Calculated properties

crystal & space group & system & functional & (0/2+) level relative to the valence band maximum [eV] \\
\hline
4H-silicon carbide & P6₃mc, no. 186 & H–P complex (Hᵢ–P_Si) & r²SCAN & 0.93 \\